DFT results

r2SCAN+SOC gives ScHfP$_{2}$ [R$\bar{3}$m, no. 166] a density of states N(E) averaged over approximately E$_{F}$ ± 0.2 eV of 0.339 states/eV per atom and a Fermi-surface average of v$_{F}$ of 7.085 10⁵ m/s.